crystal & symmetry & case & theory & remark & binding energy of interstitial N to the vacancy (positive if they attract, without zero-point energy) [eV] & binding energy of interstitial N to the vacancy (positive if they attract, with zero-point energy from r2SCAN) [eV] \\
\hline
NiSi & Pnma & N trapped at a vacancy of Si, N next to 2 Si and 2 Ni, one Ni atom moved from its own site to a site of Si & r2SCAN+rVV10 on rescaled r2SCAN geometries & not checked against measurements & 0.73 & 0.73 \\
ruthenium monoaluminide (RuAl) & Pm$\bar{3}$m, cubic & nitrogen trapped by the ruthenium vacancy, N with 2 Al and 3 Ru neighbors & RPBE on rescaled r2SCAN geometries & not checked against measurements & 0.36 & 0.36 \\
hafnium metal (Hf) & P6$_{3}$/mmc, hexagonal & bound vacancy–nitrogen pair, N coordinated by 5 Hf & RPBE on rescaled r2SCAN geometries & not checked against measurements; a site further from the vacancy may bind it more & -0.41 & -0.41 \\
rhodium monosilicide (RhSi) & Pnma, orthorhombic & nitrogen trapped by the silicon vacancy, N with 2 Si and 3 Rh neighbors & r2SCAN+rVV10 on rescaled r2SCAN geometries & not checked against measurements & 1.19 & 1.23 \\